An Au-for-Cd substitution (AuCd) (site 5 of 5) in Cd$_5$ZnSe$_5$Te (Pmm2, #25) (1 out of 10) was studied in r²SCAN, where its unit-cell edge length a equals 4.274 Å, its unit-cell edge length b equals 4.301 Å, its cell parameter along the c axis equals 18.60 Å, its avg. dopant–NN distance (4 neighbors) equals 2.594 Å and its relative change in mean atomic volume equals -0.999 %. Within r²SCAN, BaHfP$_2$ (C2/m, #12) is found to have a unit-cell edge length a of 6.866 Å, a unit-cell edge length b of 3.965 Å, a cell parameter along the c axis of 7.575 Å, a density of 6.383 g cm⁻³, an average nearest-neighbour interatomic distance of 2.809 Å and an average bond length from P to its 3 closest atoms of 2.686 Å. A Sb-for-Si substitution (SbSi) (site 4 of 8) in GeSi$_2$ (Pm, #6) (1 out of 16) was studied in r²SCAN, where its unit-cell edge length a equals 6.812 Å, its unit-cell edge length b equals 3.933 Å, its cell parameter along the c axis equals 9.571 Å, its avg. dopant–NN distance (4 neighbors) equals 2.588 Å and its relative change in mean atomic volume equals 2.111 %. Within r²SCAN, Li$_4$CuNCl$_2$ (Immm, #71) is found to have a unit-cell edge length a of 3.618 Å, a unit-cell edge length b of 5.924 Å, a cell parameter along the c axis of 11.62 Å, a density of 2.349 g cm⁻³, an average nearest-neighbour interatomic distance of 2.078 Å and a shortest interatomic distance of 1.809 Å. Within r²SCAN, Ge substituting for C (next to 4 Ta and 2 W) in Ta5WC6 (C2/m) (1 in 18) is found to have a unit-cell edge length a of 10.55 Å, a unit-cell edge length b of 3.179 Å, a cell parameter along the c axis of 9.015 Å, an avg. dopant–NN distance (6 neighbors) of 2.467 Å and a relative change in mean atomic volume of 3.605 %. silicon dioxide (P6$_3$22, #182) was studied in HSE, where its unit-cell edge length a equals 5.093 Å, its cell parameter along the c axis equals 8.553 Å, its density equals 2.077 g cm⁻³, its average nearest-neighbour interatomic distance equals 1.604 Å and its average bond length from Si to its 4 closest atoms equals 1.606 Å. In experiments on it, a = 5.01 Å (β-tridymite (intermediate)). In experiments on SiO2 (amorphous, fused quartz glass), the density is 2.2 g/cm³ (293 K). Within r²SCAN+D3(BJ), a P-for-Se substitution (PSe) in HfSeTe (C2/m, #12) (1 out of 12) is found to have a unit-cell edge length a of 14.52 Å, a unit-cell edge length b of 3.841 Å, a cell parameter along the c axis of 6.680 Å, an avg. dopant–NN distance (3 neighbors) of 2.507 Å and a relative change in mean atomic volume of -1.024 %. Within r²SCAN, a Ga-for-Pt substitution (GaPt) in PdPtSn (P$\bar{6}$2m, #189) (1 out of 9) is found to have a unit-cell edge length a of 7.481 Å, a cell parameter along the c axis of 3.247 Å, an avg. dopant–NN distance (12 neighbors) of 2.873 Å and a relative change in mean atomic volume of 0.348 %. Within r²SCAN, a Cl-for-C substitution (ClC) (site 1 of 2) in Hf$_4$NbC$_2$N$_3$ (Cm, #8) (1 out of 6) is found to have a unit-cell edge length a of 10.27 Å, a unit-cell edge length b of 4.594 Å, a cell parameter along the c axis of 7.261 Å, an avg. dopant–NN distance (6 neighbors) of 2.520 Å and a relative change in mean atomic volume of 2.885 %. Within r²SCAN, a Se-for-S substitution (SeS) (next to 2 Cd and 2 Zn) in CdZn$_2$S$_3$ (P31m, #157) (1 out of 18) is found to have a unit-cell edge length a of 6.805 Å, a cell parameter along the c axis of 6.456 Å, an avg. dopant–NN distance (4 neighbors) of 2.504 Å and a relative change in mean atomic volume of 0.788 %. Within r²SCAN, a W-for-Ti substitution (WTi) in MAX-phase Ti$_2$GaN (1 out of 16) is found to have a unit-cell edge length a of 2.990 Å, a cell parameter along the c axis of 13.29 Å, an avg. dopant–NN distance (3 neighbors) of 2.136 Å and a relative change in mean atomic volume of -0.293 %. A Na-for-Mo substitution (NaMo) in WC-type molybdenum monocarbide (1 out of 18) was studied in r²SCAN, where its unit-cell edge length a equals 2.928 Å, its cell parameter along the c axis equals 2.811 Å, its avg. dopant–NN distance (6 neighbors) equals 2.341 Å and its relative change in mean atomic volume equals 0.912 %.